compound & space group & system & functional & remark & result \\
\hline
ordered MgSiSb$_{0.5}$P$_{0.5}$As & No. 5 & - & PBEsol & - & average volume per atom 24.1 Å^3/atom \\
InBPSb & No. 156 & - & BEEF-vdW & doubtful: the gap is so narrow that the bands may be inverted & m$_{h}$* (harmonic average over directions) 0.119 m0 \\
Ca$_{4}$HgSe$_{5}$ & No. 166 & - & r2SCAN & - & calculated direct band gap 1.983 eV \\
Ti$_{5}$Fe & No. 65 & - & PBEsol & - & average volume per atom 15.2 Å^3/atom \\
Ag2MnSO6 & R3 & - & SevenNet-0+D3(BJ) (machine-learned potential) & - & single-crystal elastic constant C44 8.23 GPa; polycrystalline Poisson's ratio ν (Hill average) 0.406 \\
CuHgScTe3 & Cm & - & PBEsol+U & doubtful & m$_{e}$* 0.83 m0 \\
Hf$_{2}$IrPtCu$_{2}$Al$_{2}$ & No. 115 & constrained to the Ti$_{2}$IrPtCu$_{2}$Al$_{2}$ lattice & r2SCAN & - & electronic DOS in a window of about ±0.2 eV centered on the Fermi energy 0.449 states/eV per atom \\
BaSrZn2Si2 & P-6m2 & - & PET-OMAD-S (machine-learned potential) & without LO-TO splitting & highest phonon wavenumber at q = 0 (without LO–TO splitting) 291 cm^-1 \\
SrPtSb & No. 194 & - & SevenNet-0 (machine-learned potential) & - & single-crystal elastic constant C44 13.51 GPa; polycrystalline Poisson's ratio ν (Hill average) 0.373; v$_{L}$ (polycrystal) 3.309 km s⁻¹; S-wave velocity of the polycrystalline material 1.487 km s⁻¹; Debye temperature (elastic) 165.0 K \\
MoAu$_{4}$ & No. 12 & biaxial ε$_{∥}$ = +2%, (010) plane & PBEsol & - & unit-cell edge length a 9.193 Å; unit cell dimension b 3.963 Å; unit cell dimension c 6.487 Å; D$_{calc}$ 17.47 g/cm³; ⟨d$_{NN}$⟩ 2.806 Å; minimum distance from Mo to its nearest neighbors 2.845 Å \\
SrZrN$_{2}$ & No. 122 & - & PBEsol & - & average volume per atom 17.3 Å^3/atom \\
Nb2Re7 & P-3m1 & on the lattice of V2Re7 & PBEsol & - & electronic DOS in a window of about ±0.2 eV centered on the Fermi energy 0.829 states/eV per atom \\
ordered In$_{0.25}$Al$_{0.75}$Sb$_{0.5}$As$_{0.5}$ & No. 160 & (0001) in-plane biaxial strain of -2.25%, no out-of-plane cell relaxation & PBEsol & - & calculated band gap 0.00 eV \\
Mo3Pt2Cu3 & R32 & - & r2SCAN+rVV10 & - & average volume per atom 14.3 Å^3/atom \\
VSn$_{2}$Se$_{6}$ & No. 162 & - & LDA & not the ground state; doubtful & ΔE$_{f}$ -0.41 eV atom⁻¹ \\
Ba4Ni & Fdd2 & - & PBEsol & - & electronic DOS in a window of about ±0.2 eV centered on the Fermi energy 0.871 states/eV per atom \\